Simulation summary

gas-phase dissociation Ge(hmds)(OH) → Ge(OH) + hmds, hmds: bis(trimethylsilyl)amido
functional: PBE0-D3(BJ)//ωB97X-D3(BJ)
remark: not checked against measurements
bond cleavage energy at 0 K: 3.81 eV

the gas-phase dissociation Y(OH)(OiPr)2 → Y(OiPr)2 + OH
functional: B2GP-PLYP-D3(BJ)//ωB97X-D3(BJ)
remark: not checked against measurements
bond cleavage energy at 0 K: 5.21 eV

the gas-phase dissociation ScCl2(NEt2) → ScCl(NEt2) + Cl
functional: ωB97M-V//ωB97X-D3(BJ)
remark: not checked against measurements
bond cleavage energy at 0 K: 5.30 eV

the gas-phase dissociation MgCp(vinyl) → Mg(vinyl) + Cp
functional: ωB97M-V//ωB97X-D3(BJ)
remark: not checked against measurements
bond cleavage energy at 0 K: 3.68 eV

gas-phase dissociation NiF(iPr-amd) → NiF + iPr-amd, iPr-amd: N,N'-diisopropylacetamidinato
functional: B2GP-PLYP-D3(BJ)//ωB97X-D3(BJ)
remark: not checked against measurements
bond cleavage energy at 0 K: 3.68 eV

gas-phase dissociation PMe2(NEtMe) → PMe(NEtMe) + CH3
functional: PBE0-D3(BJ)//ωB97X-D3(BJ)
remark: not checked against measurements
bond cleavage energy at 0 K: 2.86 eV

NbF5·py(g) → NbF4·py(g) + F(g), py: pyridine
functional: r2SCAN-D4//ωB97X-D3(BJ)
remark: not checked against measurements
bond cleavage energy at 0 K: 5.57 eV

gas-phase dissociation Sc(OH)(OEt)2 → Sc(OEt)2 + OH
functional: CCSD(T)//ωB97X-D3(BJ)
remark: not checked against measurements
bond cleavage energy at 0 K: 5.49 eV

gas-phase dissociation PMe2(SiMe3) → PMe2 + SiMe3
functional: ωB97M-V//ωB97X-D3(BJ)
remark: not checked against measurements
bond cleavage energy at 0 K: 3.13 eV

gas-phase dissociation MnCp(CO)(OH2) → MnCp(OH2) + CO
functional: PBE0-D3(BJ)//ωB97X-D3(BJ)
remark: not checked against measurements; a ground state's spin is unsure
bond cleavage energy at 0 K: 1.17 eV

the gas-phase dissociation InBr3(SMe2) → InBr3 + Me2S
functional: CCSD(T)//ωB97X-D3(BJ)
remark: not checked against measurements
bond cleavage energy at 0 K: 1.09 eV

gas-phase dissociation MnCp(CO)2(NCMe) → Mn(CO)2(NCMe) + Cp, NCMe: acetonitrile
functional: B2GP-PLYP-D3(BJ)//ωB97X-D3(BJ)
remark: not checked against measurements; the double hybrid and the other functionals disagree
bond cleavage energy at 0 K: 5.60 eV

gas-phase dissociation Nb(O)Et3 → Nb(O)Et2 + C2H5
functional: B2GP-PLYP-D3(BJ)//ωB97X-D3(BJ)
remark: not checked against measurements
bond cleavage energy at 0 K: 2.74 eV

gas-phase dissociation VHEt3 → VEt3 + H
functional: CCSD(T)//ωB97X-D3(BJ)
remark: not checked against measurements; some of this molecule's thresholds have a large triples correction
bond cleavage energy at 0 K: 2.26 eV

gas-phase dissociation La(NH2)(OEt)2 → La(OEt)2 + NH2
functional: ωB97M-V//ωB97X-D3(BJ)
remark: not checked against measurements
bond cleavage energy at 0 K: 3.94 eV

gas-phase dissociation Ti(vinyl)(NMe2)3 → Ti(NMe2)3 + C2H3
functional: ωB97M-V//ωB97X-D3(BJ)
remark: not checked against measurements
bond cleavage energy at 0 K: 3.08 eV